compound, symmetry, system, method, remark, result
monoclinic YLuBi2O8, C2, (1+1) SL, PBEsol, doubtful, mean clamped-ion dielectric constant 6.804; polarization-averaged long-wavelength refractive index 2.608
tetragonal ordered InBr0.5Cl0.5, P4/mmm, (1+1) SL, PBEsol, doubtful, mean clamped-ion dielectric constant 6.839; polarization-averaged long-wavelength refractive index 2.615
tetragonal CaCdSi2O6, P4/mmm, (1+1) SL, PBEsol, -, mean clamped-ion dielectric constant 4.098; polarization-averaged long-wavelength refractive index 2.024; optical birefringence (extraordinary minus ordinary) -0.004